Compound; Case; Method; Remark; ΔE vs. the preferred mm2-site-symmetry configuration [eV]; ⟨dNN⟩ around Sn [Å]; Sn offset from the regular lattice position [Å]
P-4m2 phase of Si₃Ge with tin substituted for 0.521% of its silicon atoms (1.9×10²⁰ dopants per cm³); ordered alloy, periodic array of neutral dopants, site beside 2 Si and 2 Ge, at the undoped r2SCAN lattice, a competing form, moved to the site beside 4 Si, site symmetry -42m; DFT-r2SCAN; not checked against measurements; 0.09; 2.539; 0.00